Simulation summary

compound	system	functional	remark	zero-point energy correction to the forward activation energy, with hydrogen [eV]	ZPE correction to the forward barrier (D) [eV]	ΔZPE‡_rev (H) [eV]	ΔZPE‡_rev (D) [eV]	change in reaction energy due to zero-point energy, for hydrogen [eV]	zero-point vibrational energy (ZPVE) correction to the energy of reaction, deuterium case [eV]
SiO₂ on strained Si₀.₇₅Ge₀.₂₅(001), lattice-matched in-plane to Si	Si dangling bond (backed by two Si and one Ge, a centre of the Pb family) near the interface, 0.9 Å into the Si0.75Ge0.25 from interface 1, total charge 0, reaction: Si-H → bare Si + H on a nearby anion	r2SCAN	one path at one site in one model; only H's modes are counted; the same calculation in HSE06 missed its lab check	-0.070	-0.049	-0.137	-0.097	0.067	0.048
SiO₂ on a Si(001) substrate (model #2)	Si dangling bond (backed by three Si, a centre of the Pb family) near the interface, 1.2 Å into the Si from interface 2, total charge 0, reaction: Si-H + H′2 → Si-H′ + HH′	r2SCAN	one path at one site in one model; the reactants have a lower arrangement; only H's modes are counted; the same calculation in HSE06 missed its lab check	-0.057	-0.040	-0.066	-0.046	0.008	0.006
an O vacancy near the interface of amorphous HfO2 on amorphous InGaZn4O7	1.8 Å into the amorphous HfO2 from interface 1, total charge +2, reaction: H in the O vacancy + H on a nearby anion → the vacancy + H2	r2SCAN	one path at one site in one model; may include a change elsewhere in the stack; the reactants have a lower arrangement; only H's modes are counted, with one too many at the saddle; not checked against measurements	-0.003	-0.002	0.019	0.013	-0.021	-0.015
an O vacancy near the interface of amorphous Al2O3 on amorphous In3GaZn2O8	6.6 Å into the amorphous In3GaZn2O8 from interface 2, total charge +1, reaction: H in the O vacancy → the vacancy + H on a nearby anion	r2SCAN	one path at one site in one model; an end point may not be fully relaxed; only H's modes are counted; not checked against measurements	-0.078	-0.055	-0.187	-0.132	0.109	0.077
oxygen vacancy (V_O) in the vicinity of the β-Ga₂O₃(2̄01)/amorphous Al₂O₃ interface	1.1 Å into the amorphous Al2O3 from interface 1, total charge +1, reaction: H in the O vacancy → the vacancy + H on a nearby anion	r2SCAN	one path at one site in one model; the end is hardly a minimum; the products have a lower arrangement; only H's modes are counted; not checked against measurements	-0.061	-0.043	-0.115	-0.081	0.054	0.038
O vacancy near an interface of the HfO₂/SiO₂/Si(001) stack	1.6 Å into the amorphous HfO2 from interface 2, the first interface of SiO2 with HfO2, total charge +1, reaction: H in the O vacancy → the vacancy + H on a nearby anion	r2SCAN	one path at one site in one model; an end point may not be fully relaxed; only H's modes are counted; not checked against measurements	-0.030	-0.021	-0.137	-0.097	0.107	0.076
Si DB (back bonds: 2 Ge, 1 O) near the HfO₂/SiO₂/Si₀.₇₅Ge₀.₂₅(001) interface (Si₀.₇₅Ge₀.₂₅ pseudomorphic to Si)	0.4 Å into the Si0.75Ge0.25 from interface 4, the lower (001) face of Si0.75Ge0.25 against SiO2, total charge 0, reaction: Si• + H2O → Si-OH + H	r2SCAN	one path at one site in one model; the released atom ends up bonded, not free; only H's modes are counted; not checked against measurements	-0.224	-0.158	-0.082	-0.058	-0.142	-0.100
N(Si)2 dangling-bond defect near the Si(001)/Si₄O₅N₂ interface	3.7 Å into the amorphous Si4O5N2 from interface 2, total charge +1, reaction: N-H + H on an anion → bare N + H2	r2SCAN	one path at one site in one model; only H's modes are counted; not checked against measurements	-0.338	-0.239	-0.058	-0.041	-0.279	-0.198